First-principles data

DFT (r2SCAN) run on Ru2TiTa (space group P4/mmm) finished: electronic DOS in a window of about ±0.2 eV centered on the Fermi energy = 0.749 states/eV per atom, average electron speed at the Fermi level = 3.096 10⁵ m/s
DFT (PBEsol) run on diiron arsenide (Fe2As) (space group P4/nmm), (001) face, thickness t = 11.5 Å finished: electronic DOS in a window of about ±0.2 eV centered on the Fermi energy = 0.856 states/eV per atom, spin polarisation in the vicinity of the Fermi level = -46.38 %, maximum atom-resolved spin moment = 2.466 Bohr magnetons
DFT (r2SCAN) run on (001) gamma-CuTi surface, thickness t = 5.8 Å finished: electronic DOS in a window of about ±0.2 eV centered on the Fermi energy = 2.111 states/eV per atom
DFT (PBE) run on (101) L10 GaMn surface (space group P4/mmm), thickness t = 8.7 Å finished: electronic DOS in a window of about ±0.2 eV centered on the Fermi energy = 0.665 states/eV per atom, spin polarisation in the vicinity of the Fermi level = -28.74 %, maximum atom-resolved spin moment = 3.010 Bohr magnetons
DFT (PBE) run on GaZnNi2, (110) slab, ≈8-Å-thick layer finished: electronic DOS in a window of about ±0.2 eV centered on the Fermi energy = 0.534 states/eV per atom
DFT (PBEsol) run on vanadium(IV) oxide(R), (100) face, thickness t = 9.1 Å finished: electronic DOS in a window of about ±0.2 eV centered on the Fermi energy = 0.463 states/eV per atom, spin polarisation in the vicinity of the Fermi level = 80.69 %, maximum atom-resolved spin moment = 1.338 Bohr magnetons
PW91 run on (0001) SnPb3 surface (space group P6_3/mmc), thickness t = 5.6 Å (remark: doubtful) finished: electronic DOS in a window of about ±0.2 eV centered on the Fermi energy = 0.573 states/eV per atom
BLYP run on WZrN2 (space group P-6m2) finished: electronic DOS in a window of about ±0.2 eV centered on the Fermi energy = 0.394 states/eV per atom, average electron speed at the Fermi level = 5.883 10⁵ m/s
DFT (r2SCAN) run on Hf2CN (space group P-3m1) finished: electronic DOS in a window of about ±0.2 eV centered on the Fermi energy = 0.255 states/eV per atom, average electron speed at the Fermi level = 6.093 10⁵ m/s
DFT (PBEsol) run on Al2CS (space group R3m) finished: electronic DOS in a window of about ±0.2 eV centered on the Fermi energy = 0.144 states/eV per atom
DFT (r2SCAN) run on (001) ZrHfN2 surface (space group Pmmn), thickness t = 16.5 Å finished: electronic DOS in a window of about ±0.2 eV centered on the Fermi energy = 0.327 states/eV per atom
DFT (LDA) run on Co2ThAs2, (100) slab, roughly 8 angstroms thick, using the ordered phase's crystallographic axes finished: electronic DOS in a window of about ±0.2 eV centered on the Fermi energy = 0.803 states/eV per atom, spin polarisation in the vicinity of the Fermi level = 4.08 %, maximum atom-resolved spin moment = 0.350 Bohr magnetons
DFT (PBEsol) run on Cu3Ni2 (space group Immm) (remark: doubtful) finished: electronic DOS in a window of about ±0.2 eV centered on the Fermi energy = 0.757 states/eV per atom
DFT (r2SCAN) run on Mn (space group Fm-3m), (110) surface, 13.5 Å film (remark: doubtful) finished: electronic DOS in a window of about ±0.2 eV centered on the Fermi energy = 1.317 states/eV per atom
DFT (r2SCAN) run on (100) GeSi2C2Sn surface (space group I-4m2), thickness t = 6.9 Å finished: electronic DOS in a window of about ±0.2 eV centered on the Fermi energy = 0.221 states/eV per atom
DFT (PBEsol) run on NbMo (space group Cmmm), (010) surface, 4.5 Å film finished: electronic DOS in a window of about ±0.2 eV centered on the Fermi energy = 1.290 states/eV per atom